Calculated properties

LDA on r²SCAN+rVV10 geometries run on unsupported 6-cation-layer ZrO₂ (001) slab cleaved from the tetragonal P42/nmc phase, orientation given for a 3.6 × 3.6 × 5.2 Å bulk cell, 1 × 2 nitrogen atoms replacing 1 × 3 oxygen atoms per 26 Å² cell on each face (remark: not checked against measurements; it may have no barrier to the lower form; only metastable) finished: surface formation energy (mean of both faces, relative to the crystal and free NH3 and H2O at 0 K) = 5.2 J m⁻², formation energy relative to bulk monoclinic P21/c and gas-phase NH₃ and H₂O at 0 K = 1463.4 meV per cation, energy to replace 3 O of the bare film with 2 N, using NH₃ and producing H₂O (negative if favored) = 5.768 eV, magnitude of the vacuum potential step across the slab = 0.01 eV
r²SCAN+rVV10 run on a free-standing (011) film of 8 cation layers cut from monoclinic (P21/c) Hf0.5Zr0.5O2, Hf and Zr in alternate planes, at +3% biaxial strain, bare (remark: not checked against measurements) finished: surface formation energy (mean of both faces, relative to the equally strained crystal) = 1.7 J m⁻², formation energy from unstrained monoclinic (P21/c) bulk = 602.6 meV per cation, relative energy of the identically strained bulk counterpart (unstrained monoclinic P21/c bulk taken as zero) = 58.7 meV per cation, magnitude of the vacuum potential step across the slab = 0.07 eV
PBEsol on r²SCAN+rVV10 geometries run on Pca2_1 HfO₂ (100) slab in vacuum (6 cation layers), c-axis polarization, substitution of 2 Cl for one O on both sides of the slab (1 per side, cell area 25 Å²) (remark: not checked against measurements) finished: surface formation energy (mean of both faces, relative to the crystal and free HCl and H2O at 0 K) = 1.1 J m⁻², formation energy relative to bulk monoclinic P21/c and gas-phase HCl and H₂O at 0 K = 342.3 meV per cation, bulk energy of the parent phase with respect to monoclinic P21/c bulk = 60.0 meV per cation, ΔE_rxn per O exchanged for 2 Cl (clean-slab reference, HCl consumed, H₂O formed, negative if favored) = -0.881 eV, magnitude of the vacuum potential step across the slab = 0.00 eV